Computed values

We ran r2SCAN+rVV10//rev-vdW-DF2 on the reaction Hf(N(CH3)2)3(Cp)* → Hf(CH3NCH2)(N(CH3)2)2(Cp)* + H* on Hf/N-terminated HfN(100) (remark: this method puts whole depositions too far uphill) and found that its surface reaction energy ΔE, each adsorbate in its own cell is -1.12 eV.